Simulation summary

Within SevenNet-l3i5 (machine-learned potential), trigonal SnInSb(11-20) surface in P3m1 (6.4 Å film) is found to have a surface energy of 0.3 J m⁻². The (110) surface of Sc4Ni5Zn in P4/mmm (8.8 Å film) was studied in HSEsol (remark: doubtful: it includes the strain energy of another functional's geometry), where its surface energy equals 1.4 J m⁻².